Simulation summary

Q: What does PBE give for a neutral O vacancy (site 2 of 4) in Li4SiO4 in P-1 (54-atom cell, from the pure elements)?
A: The energy of formation is 6.0 eV.

Q: What does PET-OMat-S+D3(BJ) (machine-learned potential) give for a neutral native Te interstitial (Te_i) in trigonal Mo2Se3Te in No. 156 (24-site supercell, all Δμ = 0 relative to the elemental phases) (remark: doubtful: the cells may differ in a second way, such as a distortion that only some of them made, so their differences needn't come from the stated change)?
A: The energy of formation is 4.2 eV.

Task: estimate the r2SCAN result for a neutral Sc vacancy (V_Sc) (site 3 of 3) in hexagonal MgSc7 in No. 187 (Sc-rich environment, 24 atoms per supercell).
Answer: energy of formation 2.0 eV

Task: estimate the PET-MAD-S 1.6 (machine-learned potential) result for a neutral Al-on-Sb antisite in InAlNSb in R3m (28-atom cell, from the pure elements).
Answer: energy of formation 1.0 eV

Q: What does MACE-MPA-0 (machine-learned potential) give for a neutral Ir vacancy (V_Ir) in orthorhombic RhIrO4 in No. 65 (24-site supercell, all Δμ = 0 relative to the elemental phases)?
A: The energy of formation is 4.2 eV.

Task: estimate the PBEsol result for a neutral Ge-on-Si antisite (Ge_Si) (next to 1 Ge, 4 Si and 5 W) in orthorhombic W2GeSi3 in No. 65 (24-site supercell, all Δμ = 0 relative to the elemental phases).
Answer: energy of formation 0.7 eV

Q: What does MACE-MPA-0 (machine-learned potential) give for a neutral Si vacancy (V_Si) in tetragonal HfSiS in No. 129 (biaxially strained by -1% in the (001) plane, supercell of 24 atoms, pure-element chemical potentials)?
A: The energy of formation is 1.7 eV.

Task: estimate the LAK result for a neutral Ni-on-Te antisite (Ni_Te) in 1T-nickel ditelluride (Ni-rich environment, 27 atoms per supercell) (remark: doubtful: it includes the strain energy of another functional's geometry).
Answer: energy of formation 0.7 eV

Q: What does PBEsol give for a neutral Ge-on-Mg antisite (Ge_Mg) in antifluorite magnesium germanide in No. 225 (Mg-rich environment, 24 atoms per supercell)?
A: The energy of formation is 2.0 eV.

Q: What does PBE give for a neutral W vacancy in tetragonal WSi2 in I4/mmm (27-atom cell, W-rich) (remark: doubtful: it includes the strain energy of another functional's geometry)?
A: The energy of formation is 3.1 eV.

Task: estimate the revTPSS result for a neutral S-on-Se antisite (S_Se) (site 4 of 7) in monoclinic Mo4SSe7 in No. 6 (24-site supercell, all Δμ = 0 relative to the elemental phases) (remark: doubtful: it includes the strain energy of another functional's geometry).
Answer: energy of formation -0.2 eV

Q: What does PET-OMat-S (machine-learned potential) give for a neutral Ga vacancy (site 2 of 4) in InGa4AlN6 in Cm (36-atom cell, from the pure elements)?
A: The energy of formation is 7.1 eV.

Task: estimate the r2SCAN result for a neutral S vacancy in Al2CS in R3m (under -2% of biaxial strain in the (0001) plane (on the ordered crystal's own axes), 28-atom cell, from the pure elements) (remark: doubtful: it includes the strain energy of another functional's geometry).
Answer: energy of formation 3.4 eV

Q: What does MACE-MPA-0 (machine-learned potential) give for a neutral Cd vacancy (V_Cd) in hexagonal HCdOCl in No. 186 (32-site supercell, all Δμ = 0 relative to the elemental phases)?
A: The energy of formation is 4.4 eV.

Q: What does r2SCAN give for a neutral Ti-on-Zr antisite (Ti_Zr) in cubic Zr3TiN4 in No. 221 (32-site supercell, all Δμ = 0 relative to the elemental phases)?
A: The energy of formation is 0.3 eV.

Q: What does PET-OMat-S (machine-learned potential) give for a neutral Ti-on-Mo antisite in TiMoC2 in R-3m (28-atom cell, from the pure elements)?
A: The energy of formation is -1.9 eV.

Q: What does PBE give for a neutral Nb vacancy (V_Nb) in hexagonal NbWS2Se2 in No. 187 (24-site supercell, all Δμ = 0 relative to the elemental phases) (remark: doubtful: it includes the strain energy of another functional's geometry)?
A: The energy of formation is 3.5 eV.

Q: What does r2SCAN+rVV10 give for a neutral C vacancy (Vac_C) in tetragonal Nb2VCN2 in No. 139 (30-site supercell, all Δμ = 0 relative to the elemental phases) (remark: doubtful: it includes the strain energy of another functional's geometry)?
A: The energy of formation is 0.0 eV.

Task: estimate the rSCAN result for a neutral native O interstitial (O_i) in beta-H2CdO2 (biaxially strained by -1.6% in the (0001) plane (ordered-cell indices), supercell of 45 atoms, chemical potentials of the pure elements) (remark: doubtful: it includes the strain energy of another functional's geometry).
Answer: energy of formation 1.2 eV

Q: What does r2SCAN+SOC give for a neutral Ti vacancy (V_Ti) in orthorhombic TiTaSi4 in No. 38 (30-site supercell, all Δμ = 0 relative to the elemental phases) (remark: doubtful: it includes the strain energy of another functional's geometry)?
A: The energy of formation is 2.0 eV.

Task: estimate the r2SCAN result for a neutral Hg vacancy (V_Hg) in stannite Cu2HgGeS4 (biaxially strained by +1.5% in the (001) plane, supercell of 32 atoms, pure-element chemical potentials) (remark: doubtful: it includes the strain energy of another functional's geometry).
Answer: energy of formation 1.0 eV

Q: What does AM05 give for a neutral Nb vacancy (V_Nb) in rhombohedral NbSiC2 in No. 160 (28-site supercell, all Δμ = 0 relative to the elemental phases) (remark: doubtful: it includes the strain energy of another functional's geometry)?
A: The energy of formation is 3.6 eV.

Task: estimate the LDA result for a neutral native W interstitial (W_i) in hexagonal NbWS4 in No. 187 (24-site supercell, all Δμ = 0 relative to the elemental phases) (remark: doubtful: it includes the strain energy of another functional's geometry).
Answer: energy of formation 0.0 eV

Task: estimate the PBE result for a neutral Cd vacancy (V_Cd) in monteponite (cadmium(II) oxide) (Cd-rich environment, 32 atoms per supercell) (remark: doubtful).
Answer: energy of formation 3.6 eV

Task: estimate the PET-MAD-S 1.6 (machine-learned potential) result for a neutral N vacancy (V_N) (site 3 of 3) in triclinic Zr3CN2 in No. 2 (24-site supercell, all Δμ = 0 relative to the elemental phases).
Answer: energy of formation 3.5 eV

Q: What does SevenNet-l3i5 (machine-learned potential) give for a neutral F interstitial in CdZnO2 in P3m1 (36-atom cell, from the pure elements)?
A: The energy of formation is -1.4 eV.

Task: estimate the MACE-MPA-0 (machine-learned potential) result for a neutral Al vacancy (V_Al) in monoclinic GaAlO3 in No. 12 (30-site supercell, all Δμ = 0 relative to the elemental phases).
Answer: energy of formation 12.4 eV

Q: What does PBE give for a neutral P-on-As antisite (P_As) in tetragonal Ga2PAs in No. 115 (32-site supercell, all Δμ = 0 relative to the elemental phases)?
A: The energy of formation is -0.2 eV.

Task: estimate the PET-OMat-S (machine-learned potential) result for a neutral Si-on-Ge antisite in GeSi3 in R-3m (32-atom cell, Si-rich).
Answer: energy of formation 2.4 eV

Task: estimate the MACE-MPA-0 (machine-learned potential) result for a neutral C-on-N antisite in HfZrCN in P3m1 (36-atom cell, from the pure elements).
Answer: energy of formation 1.8 eV

Q: What does r2SCAN give for a neutral W vacancy (V_W) (next to 8 W) in tetragonal Nb2W3 in No. 139 (W-rich environment, 25 atoms per supercell)?
A: The energy of formation is 4.8 eV.

Q: What does PBE give for a neutral O vacancy (V_O) in rutile iridium dioxide (Ir-rich environment, 24 atoms per supercell)?
A: The energy of formation is 2.1 eV.